Simulation summary

crystal	symmetry	system	functional	elastic strain energy [meV/atom]	half-trace of the in-plane stress tensor (compression negative) [GPa]
vacancy-ordered double perovskite rubidium hexaiodoplatinate(IV)	-	+3% biaxial strain in the (001) plane, other dimensions held	PET-MAD-S 1.6+D3(BJ) (machine-learned potential)	6.038	0.739
delta′-Ti2N	I41/amd	-0.5% biaxial strain in the (100) plane	PET-OMat-S (machine-learned potential)	0.669	-1.760